{"formula": "tungsten (110) surface with an ordered (2×1) oxygen adlayer in three-fold hollows at half-monolayer coverage", "case": "full inhibitor layer of butanethiol (bound by BuSH → C4H9S* + ½ H2), 1.70 nm² cell, 5.3 molecules per nm²", "xc": "rev-vdW-DF2//r2SCAN+rVV10", "remark": "r2SCAN+rVV10 missed its lab check on layers' densities and losses", "total reaction energy of the layer divided by its number of molecules [eV]": -1.69}
{"formula": "Si₀.₅Ge₀.₅(100) surface with each dimer's Si bearing OH and its Ge bearing H, on alternate sides of the dimer row", "case": "full inhibitor layer of (dimethylamino)trimethylsilane (bound by SiMe3(NMe2) + H* → SiC3H9* + C2H7N), 1.22 nm² cell, 3.3 molecules per nm²", "xc": "r2SCAN+rVV10", "remark": "this method missed its lab check on layers' densities and losses", "total reaction energy of the layer divided by its number of molecules [eV]": -0.99}
{"formula": "clean Ru(10-10) surface", "case": "full inhibitor layer of (dimethylamino)trimethylsilane (bound by SiMe3(NMe2) → SiC5H14N* + ½ H2), 0.92 nm² cell, 2.2 molecules per nm²", "xc": "RPBE//r2SCAN+rVV10", "remark": "r2SCAN+rVV10 missed its lab check on layers' densities and losses; its electronic state is in doubt", "total reaction energy of the layer divided by its number of molecules [eV]": 0.79}
{"formula": "bare TaN(100) (cubic, distorted)", "case": "full inhibitor layer of acetic acid (bound by AcOH → C2H3O2* + ½ H2), 1.54 nm² cell, 5.2 molecules per nm²", "xc": "rev-vdW-DF2//r2SCAN+rVV10", "remark": "r2SCAN+rVV10 missed its lab check on layers' densities and losses; its electronic state is in doubt; r2SCAN+rVV10's magnetism here may be an artefact", "total reaction energy of the layer divided by its number of molecules [eV]": -3.06}
{"formula": "OH-terminated disordered RuO₂ layer on Ru(0001) at 3.8 OH/nm², modelling native ruthenium oxide", "case": "full inhibitor layer of butylphosphonic acid (bound by BuPO3H2 + OH* → PC4H10O3* + H2O), 1.57 nm² cell, 3.8 molecules per nm²", "xc": "RPBE//r2SCAN+rVV10", "remark": "r2SCAN+rVV10 missed its lab check on layers' densities and losses; its electronic state is in doubt; one patch of a glass that a learned potential made; sensitive to the site", "total reaction energy of the layer divided by its number of molecules [eV]": 0.22}
{"formula": "bare CoSi₂(111) with the surface stacking sequence Si/Co/Si", "case": "full inhibitor layer of aniline (bound by aniline → C6H6N* + H*), 1.10 nm² cell, 3.6 molecules per nm²", "xc": "r2SCAN+rVV10", "remark": "this method missed its lab check on layers' densities and losses", "total reaction energy of the layer divided by its number of molecules [eV]": -1.67}
{"formula": "surface-hydroxylated (-111)-oriented monoclinic HfO₂ carrying 2.3 terminally bound and 2.3 bridged OH per nm²", "case": "full inhibitor layer of butanethiol (bound by BuSH + OH* → C4H9S* + H2O), 1.31 nm² cell, 3.8 molecules per nm²", "xc": "HSE06-D3(BJ)//r2SCAN+rVV10", "remark": "r2SCAN+rVV10 missed its lab check on layers' densities and losses; the full layer is unfavourable at 200 °C and 100 Pa", "total reaction energy of the layer divided by its number of molecules [eV]": -0.46}
{"formula": "amorphous Al₂O₃ surface bearing 7.2 OH groups per nm²", "case": "full inhibitor layer of trimethoxy(phenyl)silane (bound by SiPh(OMe)3 + H* → SiC8H11O2* + CH4O), 1.11 nm² cell, 1.8 molecules per nm²", "xc": "optB88-vdW//r2SCAN+rVV10", "remark": "r2SCAN+rVV10 missed its lab check on layers' densities and losses; one patch of a glass that a learned potential made; sensitive to the site; the full layer is bonded otherwise than a lone molecule; the slab has a lower form", "total reaction energy of the layer divided by its number of molecules [eV]": -1.25}
{"formula": "amorphous MoO3 with 4.1 OH per nm² (a model of molybdenum's native oxide)", "case": "full inhibitor layer of bis(dimethylamino)dimethylsilane (bound by SiMe2(NMe2)2 + H* → SiC4H12N* + C2H7N), 1.46 nm² cell, 2.0 molecules per nm²", "xc": "rev-vdW-DF2//r2SCAN+rVV10", "remark": "r2SCAN+rVV10 missed its lab check on layers' densities and losses; one patch of a glass that a learned potential made; this layer may not form", "total reaction energy of the layer divided by its number of molecules [eV]": -1.10}
{"formula": "clean Rh(111) surface", "case": "full inhibitor layer of butanethiol (bound by BuSH → C4H9S* + ½ H2), 0.99 nm² cell, 7.0 molecules per nm²", "xc": "RPBE//r2SCAN+rVV10", "remark": "r2SCAN+rVV10 missed its lab check on layers' densities and losses; its electronic state is in doubt", "total reaction energy of the layer divided by its number of molecules [eV]": 0.06}
{"formula": "bare TiN(100)", "case": "full inhibitor layer of pinacolborane (bound by HBpin → HBpin*), 1.78 nm² cell, 2.2 molecules per nm²", "xc": "RPBE//r2SCAN+rVV10", "remark": "r2SCAN+rVV10 missed its lab check on layers' densities and losses; its electronic state is in doubt", "total reaction energy of the layer divided by its number of molecules [eV]": 0.30}
{"formula": "clean Ta(110) surface", "case": "full inhibitor layer of butanethiol (bound by BuSH → C4H9S* + ½ H2), 1.23 nm² cell, 5.7 molecules per nm²", "xc": "rev-vdW-DF2//r2SCAN+rVV10", "remark": "r2SCAN+rVV10 missed its lab check on layers' densities and losses", "total reaction energy of the layer divided by its number of molecules [eV]": -2.69}
{"formula": "clean Mo(110) surface", "case": "full inhibitor layer of 1-hexene (bound by BuCHCH2 → BuCHCH2*), 1.54 nm² cell, 3.3 molecules per nm²", "xc": "optB88-vdW//r2SCAN+rVV10", "remark": "r2SCAN+rVV10 missed its lab check on layers' densities and losses; another form of the layer is likelier", "total reaction energy of the layer divided by its number of molecules [eV]": -1.89}
{"formula": "clean NiAl(110)", "case": "full inhibitor layer of butanethiol (bound by BuSH → C4H9S* + ½ H2), 0.92 nm² cell, 6.5 molecules per nm²", "xc": "r2SCAN+rVV10", "remark": "this method missed its lab check on layers' densities and losses", "total reaction energy of the layer divided by its number of molecules [eV]": -1.33}